First-principles data

Q: What does PBEsol give for Mg5Cu2O7 [C2/m]?
A: The mass density is 4.602 g/cm^3, the average nearest-neighbor distance is 2.088 Å, the length of lattice vector a is 9.446 Å, the b is 4.189 Å, the c is 6.634 Å and the lattice parameter β (conventional cell) is 97.54 deg.

Task: estimate the LDA result for rhombohedral HfNbCSi [#160] (remark: doubtful: it includes the strain energy of another functional's geometry).
Answer: formation enthalpy -0.61 eV per atom

Q: What does LDA give for orthorhombic CoTiCu2 [#47]?
A: The density of states N(E) averaged over approximately E_F ± 0.2 eV is 0.667 states/eV per atom, the avg. Fermi velocity v_F is 3.064 10⁵ m/s and the largest atomic spin magnetic moment is 0.000 Bohr magnetons.

Q: What does MACE-MPA-0 (machine-learned potential) give for tetragonal Ca2ZrHfO6 [#123]?
A: The cell volume per atom is 14.1 Å³/atom.

Q: What does rVV10 give for monoclinic NiCl2 [#12] (remark: not the ground state)?
A: The magnetization M is 0.00 μ_B/atom.

Q: What does r2SCAN give for trigonal Si3C2Ge [#156] (remark: doubtful: it includes the strain energy of another functional's geometry)?
A: The formation enthalpy is 0.08 eV per atom.

Q: What does PBEsol give for monoclinic CdZnNb2S7 [#5] (biaxially strained by +1.5% in the (001) plane)?
A: The calculated energy band gap is 0.65 eV.

Task: estimate the PBE result for cubic Mg4Al6O12S [#217] (lattice parameters set to Cd4Al6O12S values).
Answer: bulk modulus B 59 GPa